Calculated properties

With r²SCAN+rVV10, we obtain for Sn(NMe2)4 adsorbed on amorphous SiO2 with 4.1 OH per nm² (coverage 0.69 per nm², intact) (remark: this method missed its lab check; one small patch, and a learned potential made the glass; the surface is metastable, as it has a lower form; at best metastable, as a reacted form is lower in r2SCAN+rVV10) an adsorption energy, defined as E(adsorbate/surface) − E(surface) − E(free adsorbate) of -1.61 eV.